First-principles data

[DFT (r2SCAN)] CsBa2GeO4F [I4/mcm] (remark: without LO-TO splitting): highest Γ-point phonon frequency = 712 1/cm
[r2SCAN+rVV10] CsPaI6 [R-3m] (remark: without LO-TO splitting): highest Γ-point phonon frequency = 169 1/cm
[PBE0] LuHgF5 [C2/c] (remark: without LO-TO splitting): highest Γ-point phonon frequency = 584 1/cm
[r2SCAN+rVV10] lithium indium telluride [P-4m2] (remark: without LO-TO splitting): highest Γ-point phonon frequency = 333 1/cm
[hybrid DFT (HSE06)] bismuth magnesium titanate [R3] (remark: without LO-TO splitting): highest Γ-point phonon frequency = 721 1/cm
[DFT (r2SCAN)] MgAl3GeN5 [Pmn21] (remark: without LO-TO splitting): highest Γ-point phonon frequency = 885 1/cm
[hybrid DFT (HSE06)] calcite-type thulium borate (remark: without LO-TO splitting): highest Γ-point phonon frequency = 1268 1/cm
[r2SCAN+U] KNa2CaFe2(PO4)3 [C2/c] (remark: without LO-TO splitting): highest Γ-point phonon frequency = 1140 1/cm